DFT results

According to r2SCAN+rVV10, (3-aminopropyl)triethoxysilane adsorbed on TiN(111), with a full layer of NH in the places of the next N (coverage 0.68 per nm², intact) (remark: not checked against measurements; an idealized termination) has a ΔE_ads (negative means binding) of -0.96 eV.
According to RPBE//rev-vdW-DF2, AlH2(CH3) on Al/Ni-terminated NiAl(110) (remark: the same calculation in rev-vdW-DF2 missed its lab check) has a binding energy to the surface (negative if bound) of -1.59 eV and a formation energy w.r.t. Al(s) + CH4(g) + H2(g) of -0.04 eV.